BeGeAs2 (R3m) was studied in DFT-LDA, where its mean density of states in a window of roughly ±0.2 eV centred on EF equals 0.060 states/eV per atom.
Within BLYP, tetragonal Ni2CuZn3 (#123) is found to have a mean density of states in a window of roughly ±0.2 eV centred on EF of 0.346 states/eV per atom.
Within DFT (PBE), the orthorhombic Ca2PdCd(010) surface (#38) (film 8.3 angstroms in thickness) is found to have a mean density of states in a window of roughly ±0.2 eV centred on EF of 0.594 states/eV per atom.
Within PW91, the (010) surface of Ti2SiGe (C2/m) (7.3 Å film) is found to have a mean density of states in a window of roughly ±0.2 eV centred on EF of 0.750 states/eV per atom.
Within DFT-LDA, an ultrathin sheet of orthorhombic MoVS4 (#51) (2 ML) is found to have a mean density of states in a window of roughly ±0.2 eV centred on EF of 0.509 states/eV per atom.
the orthorhombic ZrNiGe2(100) surface (#31) (film 3.9 angstroms in thickness) was studied in vdW-DF-cx (remark: doubtful), where its mean density of states in a window of roughly ±0.2 eV centred on EF equals 0.460 states/eV per atom.
Within PBE+D2, a sheet of ZrSeTe (P-3m1) (3 layers) is found to have a mean density of states in a window of roughly ±0.2 eV centred on EF of 0.249 states/eV per atom.
Within DFT (PBEsol), a (001) thin film of Al2Cu (film thickness ~13 Å, {111}-oriented with respect to the parent cubic axes, Ni in place of the outermost Cu) is found to have a mean density of states in a window of roughly ±0.2 eV centred on EF of 0.431 states/eV per atom.
Within DFT (PBEsol), the (110) surface of FeCo2NiB2 (Fmm2) (3.6 Å film) is found to have a mean density of states in a window of roughly ±0.2 eV centred on EF of 0.973 states/eV per atom, an electron spin polarization in an energy window around EF of -59.59 % and a largest atomic spin magnetic moment of 2.514 Bohr magnetons.
Within DFT-LDA, Mg2PtSi (P63/mmc) is found to have a mean density of states in a window of roughly ±0.2 eV centred on EF of 0.239 states/eV per atom.
Within optB86b-vdW, the orthorhombic Ru2Si(001) surface (#62) (film 7.4 angstroms in thickness) is found to have a mean density of states in a window of roughly ±0.2 eV centred on EF of 0.973 states/eV per atom.
the C49 TiSi2(100) surface (film 3.5 angstroms in thickness) was studied in DFT-LDA, where its mean density of states in a window of roughly ±0.2 eV centred on EF equals 1.142 states/eV per atom.
the orthorhombic HfZr2CN2(010) surface (#44) (film 9.2 angstroms in thickness) was studied in DFT (PBE), where its mean density of states in a window of roughly ±0.2 eV centred on EF equals 0.231 states/eV per atom.
The (110) surface of MoN (I4/mmm) (4.0 Å film) was studied in DFT (PBEsol), where its mean density of states in a window of roughly ±0.2 eV centred on EF equals 0.437 states/eV per atom.
Within r2SCAN meta-GGA, the (001) surface of AgCu (P4/nmm) (21.5 Å film) is found to have a mean density of states in a window of roughly ±0.2 eV centred on EF of 0.280 states/eV per atom.
the orthorhombic CrWB2(010) surface (#38) (film 7.6 angstroms in thickness) was studied in rVV10 (remark: doubtful), where its mean density of states in a window of roughly ±0.2 eV centred on EF equals 0.709 states/eV per atom.
Within DFT (PBE), the monoclinic Ni3In2Sb2(001) surface (#12) (film 10.3 angstroms in thickness) is found to have a mean density of states in a window of roughly ±0.2 eV centred on EF of 0.608 states/eV per atom.
Within DFT (PBEsol), the trigonal Si2CGe(11-20) surface (#156) (film 8.7 angstroms in thickness) is found to have a mean density of states in a window of roughly ±0.2 eV centred on EF of 0.230 states/eV per atom.
the cubic Nb(111) surface (#229) (film 7.6 angstroms in thickness) was studied in DFT (PBE), where its mean density of states in a window of roughly ±0.2 eV centred on EF equals 1.086 states/eV per atom.
Within DFT (PBEsol), the AlB2-type ScB2(11-20) surface (#191) (film 9.4 angstroms in thickness) (remark: doubtful) is found to have a mean density of states in a window of roughly ±0.2 eV centred on EF of 0.436 states/eV per atom.
Within DFT (PBEsol), the orthorhombic MnFeCo(100) surface (#42) (film 6.8 angstroms in thickness) (remark: doubtful) is found to have a mean density of states in a window of roughly ±0.2 eV centred on EF of 1.387 states/eV per atom, an electron spin polarization in an energy window around EF of -3.26 % and a largest atomic spin magnetic moment of 3.673 Bohr magnetons.
Within r2SCAN meta-GGA, the tetragonal ZrAl3(100) surface (film 10.0 angstroms in thickness) is found to have a mean density of states in a window of roughly ±0.2 eV centred on EF of 0.374 states/eV per atom.
Within DFT (PBE), the monoclinic ordered PdGe0.5Si0.5(010) surface (#11) (film 6.9 angstroms in thickness) is found to have a mean density of states in a window of roughly ±0.2 eV centred on EF of 0.360 states/eV per atom.
Within DFT (PBE), the trigonal Co2NiSi6(10-10) surface (#164) (film 9.8 angstroms in thickness) is found to have a mean density of states in a window of roughly ±0.2 eV centred on EF of 0.379 states/eV per atom.